Within GFN1-xTB (tight binding), GaB5P6 [#8] (+1.5% (001) biaxial strain) is found to have a ΔE vs. the undeformed cell of 6.023 meV per atom and a mean in-plane stress σ∥ (positive = tensile) of 4.574 GPa. rutile TiO2 [#136] (-1.2% (001) biaxial strain) was studied in GFN1-xTB (tight binding), where its ΔE vs. the undeformed cell equals 2.128 meV per atom and its mean in-plane stress σ∥ (positive = tensile) equals -3.127 GPa. Within CHGNet 0.3.0 (machine-learned potential), CSi2 [#12] (-2.4% (100) biaxial strain) is found to have a ΔE vs. the undeformed cell of 8.631 meV per atom and a mean in-plane stress σ∥ (positive = tensile) of -4.049 GPa. Within DFT (LDA), BaCaTi2O6 [#123] (+1.2% (110) biaxial strain) is found to have a ΔE vs. the undeformed cell of 3.932 meV per atom and a mean in-plane stress σ∥ (positive = tensile) of 4.568 GPa. ScInGaN3 [#44] (-1.2% (001) biaxial strain) was studied in DFT (PBEsol), where its ΔE vs. the undeformed cell equals 2.126 meV per atom and its mean in-plane stress σ∥ (positive = tensile) equals -2.030 GPa. Within DFT (PBE), La2TaAsO8 [#8] (-2% (001) biaxial strain) is found to have a ΔE vs. the undeformed cell of 3.591 meV per atom and a mean in-plane stress σ∥ (positive = tensile) of -2.213 GPa. MgZn3O4 [Cm] (+4.5% biaxial strain in the (001) plane) was studied in rigid-ion Morse (force field), where its ΔE vs. the undeformed cell equals 22.00 meV per atom and its mean in-plane stress σ∥ (positive = tensile) equals 6.491 GPa. Zr6CN5 [#12] (+1% (010) biaxial strain) was studied in PET-MAD-S 1.6 (machine-learned potential), where its ΔE vs. the undeformed cell equals 4.114 meV per atom and its mean in-plane stress σ∥ (positive = tensile) equals 5.103 GPa. LuF3 [#164] (-3.6% axial strain along [0001] at fixed cross-section) was studied in DFT (PBE), where its ΔE vs. the undeformed cell equals 20.46 meV per atom and its longitudinal stress in uniaxial tension (+) or compression (−) equals -13.36 GPa. Zn2SnGeO6 [R3] (+3% biaxial strain in the (0001) plane, other dimensions held) was studied in SevenNet-0 (machine-learned potential), where its ΔE vs. the undeformed cell equals 26.19 meV per atom and its mean in-plane stress σ∥ (positive = tensile) equals 12.06 GPa. Ga2AlAs3 [#119] (ε_[110] = +3%, uniaxial) was studied in SevenNet-l3i5+D3(BJ) (machine-learned potential), where its ΔE vs. the undeformed cell equals 3.405 meV per atom and its longitudinal stress in uniaxial tension (+) or compression (−) equals 1.681 GPa. Within PET-MAD-S 1.6 (machine-learned potential), Ga2Al2P3As [Pm] (+3.6% uniaxial strain along [100], other dimensions held) is found to have a ΔE vs. the undeformed cell of 11.78 meV per atom and a longitudinal stress in uniaxial tension (+) or compression (−) of 4.874 GPa. ZnS [#186] (+2% (0001) biaxial strain) was studied in PET-OMat-S (machine-learned potential), where its ΔE vs. the undeformed cell equals 7.264 meV per atom and its mean in-plane stress σ∥ (positive = tensile) equals 2.799 GPa. InGaPAs [#160] (+1% (0001) biaxial strain) was studied in PET-OMat-S (machine-learned potential), where its ΔE vs. the undeformed cell equals 1.925 meV per atom and its mean in-plane stress σ∥ (positive = tensile) equals 1.188 GPa. Sn2PtS5Se [#156] (+1% axial strain along [0001] at fixed cross-section) was studied in PBE+D3(BJ), where its ΔE vs. the undeformed cell equals 0.061 meV per atom and its longitudinal stress in uniaxial tension (+) or compression (−) equals 0.300 GPa. CsRbFCl [#99] (ε_[110] = +1.5%, uniaxial) was studied in DFT (PBE), where its ΔE vs. the undeformed cell equals 0.545 meV per atom and its longitudinal stress in uniaxial tension (+) or compression (−) equals 0.381 GPa. Within rSCAN, half-Heusler HfNiSi (-2.25% (001) biaxial strain) is found to have a ΔE vs. the undeformed cell of 17.88 meV per atom and a mean in-plane stress σ∥ (positive = tensile) of -8.117 GPa. Within PBE+D3, InGaSSe [#160] (+1.6% (0001) biaxial strain) is found to have a ΔE vs. the undeformed cell of 3.886 meV per atom and a mean in-plane stress σ∥ (positive = tensile) of 1.505 GPa. Within PET-OMat-S (machine-learned potential), RuCoPdSi6 [I4mm] (+3.6% biaxial strain in the (110) plane, other dimensions held) is found to have a ΔE vs. the undeformed cell of 33.86 meV per atom and a mean in-plane stress σ∥ (positive = tensile) of 9.364 GPa. BaSrTi2O6 [#123] (+1% axial strain along [001] at fixed cross-section) was studied in DFT (PBE), where its ΔE vs. the undeformed cell equals 1.113 meV per atom and its longitudinal stress in uniaxial tension (+) or compression (−) equals 2.798 GPa. Within PET-OMat-S (machine-learned potential), Ba2YTaO6 [#225] (ε_[110] = -1%, uniaxial) is found to have a ΔE vs. the undeformed cell of 0.922 meV per atom and a longitudinal stress in uniaxial tension (+) or compression (−) of -1.911 GPa. Within DFT (r2SCAN), ScGaP2O8 [P-4] (+1% biaxial strain in the (001) plane) is found to have a ΔE vs. the undeformed cell of 0.259 meV per atom and a mean in-plane stress σ∥ (positive = tensile) of 0.244 GPa. Within DFT (PBE), alpha-NaVO3 [C2/c] (-2% biaxial strain in the (001) plane) is found to have a ΔE vs. the undeformed cell of 2.553 meV per atom and a mean in-plane stress σ∥ (positive = tensile) of -1.169 GPa. Within rigid-ion Morse (force field), ilmenite-type MnGeO3 [#148] (ε_[0001] = -1%, uniaxial) is found to have a ΔE vs. the undeformed cell of 0.774 meV per atom and a longitudinal stress in uniaxial tension (+) or compression (−) of -2.361 GPa.